Calculated properties

## UVC2 (Pnma, orthorhombic), +1.5% uniaxial strain along [001]
HSE06 results
density of states within about 0.4 eV of the Fermi level: 0.554 states/eV per atom

## TaW3S5Te3 (P3m1), -2.25% biaxial strain in the (0001) plane
rMS-RPBEl results
density of states within about 0.4 eV of the Fermi level: 0.252 states/eV per atom

## MnAl (manganese aluminum) (Pm-3m, cubic), spins parallel
PBEsol results
density of states within about 0.4 eV of the Fermi level: 0.979 states/eV per atom
spin polarisation near the Fermi level: -75.44 %
largest spin moment on one atom: 1.813 μB
experiment: MnAl (τ, P4/mmm): ordered moment 1.94 μB (for Mn)

## LaScNb2Si2 (Ima2, orthorhombic), on the lattice of LuScNb2Si2
r²SCAN+SOC results
density of states within about 0.4 eV of the Fermi level: 0.682 states/eV per atom

## SrCa3Pt2Pd (R3m), R3m order with 25% unlike pairs
OFR2 results
density of states within about 0.4 eV of the Fermi level: 0.333 states/eV per atom

## Nb2Sn3Ge (Fdd2)
BEEF-vdW results
density of states within about 0.4 eV of the Fermi level: 0.533 states/eV per atom

## Ru5Al6 (Immm)
HSE06 results
density of states within about 0.4 eV of the Fermi level: 0.384 states/eV per atom

## Mn2RuGa (P4/mmm, tetragonal)
PBEsol results
density of states within about 0.4 eV of the Fermi level: 0.727 states/eV per atom
largest spin moment on one atom: 2.848 μB

## Zr2TiCo3Cu6 (Cmmm)
HSE06 results
density of states within about 0.4 eV of the Fermi level: 0.272 states/eV per atom

## Ti4InAs3 (P63/mmc, hexagonal), +2% biaxial strain in the (11-20) plane
r²SCAN results
density of states within about 0.4 eV of the Fermi level: 0.656 states/eV per atom
energy relative to the unstrained cell: 7.609 meV/atom
mean in-plane stress, positive in tension: 3.445 GPa

## C4N5Te3 (P-1, triclinic), at 4.5 GPa
r²SCAN+rVV10 results
density of states within about 0.4 eV of the Fermi level: 0.177 states/eV per atom

## Y4Ge3 (I-43d), at 1.5 GPa
PBEsol results
remark: doubtful: the average over energy may be far from the value at the Fermi level itself, and can even change the other way
density of states within about 0.4 eV of the Fermi level: 0.419 states/eV per atom